First-principles data

Compound & Symmetry & Case & Theory & Remark & Result \\
\hline
TiCuPd & P6/mmm & on the lattice of TiCuAu & r2SCAN & - & ⟨d$_{NN}$⟩ 2.552 angstrom; avg. NN distance at the Pd site (11 neighbors) 2.789 angstrom \\
PdCoB$_{2}$ & Pmc2$_{1}$ & - & AM05 & - & density of states N(E) averaged over approximately E$_{F}$ ± 0.2 eV 0.568 states/eV per atom \\
C$_{8}$H$_{8}$I$_{4}$ & P2$_{1}$/c & +3% uniaxial strain along [010] & DSH & - & calculated direct band gap 4.676 eV \\
Ta4Ge3P & R-3m & - & PBEsol & - & volume 17.1 Å^3/atom \\
PbSbAsO$_{6}$ & P312 & - & r2SCAN & - & hole eff. mass (directional harmonic avg.) 0.643 m_e; G$_{VRH}$ 53.62 GPa; VRH Young's modulus 139.8 GPa; c$_{11}$ 262.9 GPa; c$_{12}$ 123.2 GPa \\
AmAs & R$\bar{3}$m & - & r2SCAN & not the ground state & magnetic moment per atom 0.00 μB/atom \\
wurtzite-derived ZnSiN$_{2}$ & - & - & HSE06 & - & calculated band gap 4.84 eV \\
Co$_{3}$MnSc$_{2}$ & Cmmm & on the lattice of Sc2MnRh3 & PBEsol & doubtful & density of states N(E) averaged over approximately E$_{F}$ ± 0.2 eV 0.666 states/eV per atom; degree of spin polarisation around E$_{F}$ 22.38 % \\